{"formula": "V4PbC2As", "sg": "No. 187", "case": "in the V4GaC2As lattice", "xc": "PBEsol+DMFT", "largest lasting moment of a d shell in the paramagnet [μB]": 0.213, "largest instantaneous moment of a d shell [μB]": 1.810, "mass enhancement of the quasiparticles": 1.218}
{"formula": "gadolinium trihydride (GdH3)", "sg": "No. 194", "xc": "DFT-HSE06", "density of states within about 0.2 eV of the Fermi level [states/eV per atom]": 0.016, "largest spin moment on one atom [μB]": 6.864}
{"formula": "Ru-Rh compound RuRh8", "sg": "No. 139", "case": "(001)-plane biaxial strain: -2%", "xc": "DFT-r2SCAN", "calculated band gap [eV]": 0.00}
{"formula": "NpPd2Si2 (neptunium palladium silicide)", "sg": "No. 139", "case": "(110)-plane biaxial strain: +3.6%", "xc": "DFT-r2SCAN", "remark": "not the ground state", "volume [Å³ per atom]": 17.9}
{"formula": "Mg2Cd2ZnS5 (magnesium cadmium zinc sulfide)", "sg": "No. 160", "xc": "MACE-MPA-0 (machine-learned potential)", "volume [Å³ per atom]": 18.8}
{"formula": "SrIr2O6 (strontium iridium oxide)", "sg": "No. 162", "case": "uniaxial strain ε = +2.25% along [0001]", "xc": "MACE-MPA-0 (machine-learned potential)", "volume [Å³ per atom]": 14.8}
{"formula": "Y-Ti-Ir compound YTi2Ir2", "sg": "No. 139", "xc": "PET-OMat-S (machine-learned potential)", "volume [Å³ per atom]": 19.4}
{"formula": "Sc3SiN2", "sg": "P63/mmc", "case": "at 6 GPa", "xc": "DFT-r2SCAN", "volume [Å³ per atom]": 13.4}
{"formula": "Mo4SSe3Te4", "sg": "No. 8", "case": "strained +1.2% in shear between [010] and [100]", "xc": "DFT (LDA)", "hole mass (harmonic mean over directions) [m_e]": 1.431, "energy relative to the unstrained cell [meV/atom]": 0.204, "shear stress [GPa]": 0.245}
{"formula": "Eu4PdCuZn2", "sg": "P-6m2", "xc": "rVV10", "elastic Debye temperature [K]": 143.8}
{"formula": "D022 titanium trialuminide", "sg": "No. 139", "observed": "formation enthalpy = -146.44 kJ/mol (298 K)", "xc": "RPA@r²SCAN", "energy of formation [eV per atom]": -0.40}
{"formula": "NaAuSe (sodium gold selenide)", "sg": "No. 67", "xc": "MACE-MPA-0 (machine-learned potential)", "energy of formation [eV per atom]": -0.64}
{"formula": "La-Zn-Ga compound LaZnGa3", "sg": "No. 119", "case": "strained +3.6% in shear between [100] and [001]", "xc": "DFT-r2SCAN", "density of states within about 0.2 eV of the Fermi level [states/eV per atom]": 0.222, "energy relative to the unstrained cell [meV/atom]": 1.901, "shear stress [GPa]": 1.363}
{"formula": "Ca3V2O6", "sg": "R-3c", "xc": "MACE-MPA-0 (machine-learned potential)", "remark": "without LO-TO splitting", "top optical phonon [cm⁻¹]": 584}
{"formula": "BaFePtO6 (barium iron platinum oxide)", "sg": "No. 163", "case": "ferromagnetic (0001) planes stacked antiferromagnetically", "xc": "DFT-HSE06", "calculated band gap [eV]": 0.00}
{"formula": "Y2ScAlO6", "sg": "R-3", "case": "-1.6% uniaxial strain along [0001]", "xc": "DFT-PBEsol", "energy relative to the unstrained cell [meV/atom]": 2.299, "uniaxial stress, positive in tension [GPa]": -3.839}
{"formula": "zirconium titanate (ZrTiO4)", "sg": "No. 109", "case": "external pressure of 3 GPa", "xc": "DFT-PBEsol", "mean electron mass [electron masses]": 1.09}
{"formula": "VHf2SeS5", "sg": "No. 8", "case": "external pressure of 1 GPa", "xc": "DFT-PBEsol", "net moment [μB per atom]": 0.11}
{"formula": "In2Ga2P3As", "sg": "No. 6", "xc": "r²SCAN+rVV10", "volume [Å³ per atom]": 23.4}
{"formula": "Nb8Pt", "sg": "Fmmm", "xc": "DFT-PBEsol", "remark": "without LO-TO splitting", "top optical phonon [cm⁻¹]": 228}
{"formula": "SrYZn2Ga2", "sg": "P-3m1", "xc": "DFT-PBEsol", "energy of formation [eV per atom]": -0.52}
{"formula": "Ba2IrN6 (barium iridium nitride)", "sg": "No. 225", "case": "in the Ba2IrO6 lattice", "xc": "DFT-r2SCAN", "mean distance to the nearest neighbour [Å]": 2.148}
{"formula": "Mo5Ni2", "sg": "C2/m", "case": "at 3 GPa", "xc": "DFT-PBEsol", "volume [Å³ per atom]": 13.9}
{"formula": "In2Ga5PSb6", "sg": "No. 160", "xc": "DFT-r2SCAN", "energy of formation [eV per atom]": -0.21}